Simulation summary

When the NiAl(110)/wz-AlN(0001)/NiAl(110) stack in short circuit (monodomain ferroelectric 8 cation layers thick, CsCl-type NiAl constrained to its in-plane lattice, abrupt interfaces) is calculated with PBEsol with a finer k-mesh on r2SCAN+rVV10 geometries (remark: the same calculation in r2SCAN+rVV10 missed its lab check; the electrode is strained by up to 6.0%; includes any change in the interface's bonding), the change in electron Schottky barrier height on polarization reversal (P away from minus toward the electrode) is -0.41 eV.
We ran r2SCAN+rVV10 on the etch step (*O)3SiF + CHF3(g) → (*O)2SiF2 + *OCHF2 (CHF3 breaking the Si-O back bond) on α-cristobalite SiO2(101) with 4.9 F per nm² (1.63 nm² cell) and found that its vibrational zero-point correction to ΔE‡ with respect to the pre-reaction adsorption complex is -0.05 eV, its vibrational zero-point correction to the saddle-point energy relative to the infinitely separated reactants is -0.04 eV, its zero-point energy correction to the adsorption energy prior to reaction is 0.01 eV and its ZPE(product) − ZPE(separated reactants) is 0.05 eV.